{"compound": "ordered CdS0.6Te0.4", "space_group": "Cm, No. 8", "system": "neutral vacant S site (Va_S) (site 2 of 3), 30-atom cell, from the pure elements", "method": "HSE06 hybrid DFT", "formation energy E_f [eV]": 2.98}
{"compound": "PtSnO4", "space_group": "P2/m, No. 10", "system": "neutral vacant Sn site (Va_Sn), 24-atom cell, from the pure elements", "method": "SOGGA", "remark": "doubtful: it includes the strain energy of another functional's geometry", "formation energy E_f [eV]": 8.06}
{"compound": "LuPO4", "space_group": "I41/a", "system": "neutral Li interstitial, 24-atom cell, from the pure elements", "method": "r2SCAN+D3(BJ)", "remark": "doubtful: it includes the strain energy of another functional's geometry", "formation energy E_f [eV]": 2.95}
{"compound": "Rh2BaF12", "space_group": "P-1, No. 2", "system": "neutral vacant F site (Va_F) (site 1 of 6), 30-atom cell, from the pure elements", "method": "HSE06+D3(BJ)", "remark": "doubtful: it includes the strain energy of another functional's geometry", "formation energy E_f [eV]": 1.87}
{"compound": "Al8NiZr2", "space_group": "P4/mmm, No. 123", "system": "neutral vacant Zr site (Va_Zr), 33-atom cell, from the pure elements", "method": "HSE06 hybrid DFT", "remark": "doubtful: it includes the strain energy of another functional's geometry", "formation energy E_f [eV]": 1.95}
{"compound": "Cd4Zn2S5Te", "space_group": "Cm", "system": "neutral Cd vacancy (site 2 of 4), 24-atom cell, from the pure elements", "method": "DFT (PBEsol)", "remark": "doubtful: it relaxed to a cell whose proportions differ from the given one's by over 8%", "formation energy E_f [eV]": 3.39}
{"compound": "AlTi2BaO6", "space_group": "Cm, No. 8", "system": "neutral H interstitial defect (H_i), 30-atom cell, from the pure elements", "method": "r2SCAN meta-GGA", "formation energy E_f [eV]": 1.11}
{"compound": "Sn2GaFe3", "space_group": "P6/mmm, No. 191", "system": "neutral vacant Fe site (Va_Fe), 36-atom cell, from the pure elements", "method": "r2SCAN+rVV10", "remark": "doubtful: it includes the strain energy of another functional's geometry", "formation energy E_f [eV]": 1.32}
{"compound": "ordered MoS1.5Te0.5", "space_group": "P2/m, No. 10", "system": "neutral native S interstitial (S_i), 24-atom cell, from the pure elements", "method": "HSE06+D3(BJ)", "remark": "doubtful: it includes the strain energy of another functional's geometry", "formation energy E_f [eV]": 0.73}
{"compound": "CoCrNb", "space_group": "Amm2, No. 38", "system": "neutral Nb-on-Co antisite (Nb_Co) (next to 4 Co, 2 Cr and 6 Nb), 36-atom cell, from the pure elements", "method": "r2SCAN+rVV10", "formation energy E_f [eV]": 1.04}
{"compound": "ordered Li2S0.5Se0.5", "space_group": "P4/mmm, No. 123", "system": "neutral vacant S site (Va_S), 48-atom cell, from the pure elements", "method": "HSE06 hybrid DFT", "remark": "doubtful: it includes the strain energy of another functional's geometry", "formation energy E_f [eV]": 4.95}
{"compound": "Cs2K2CdP2", "space_group": "R-3m", "system": "neutral K-on-Cs antisite, 49-atom cell, from the pure elements", "method": "r2SCAN+SOC", "remark": "doubtful: it includes the strain energy of another functional's geometry", "formation energy E_f [eV]": 0.08}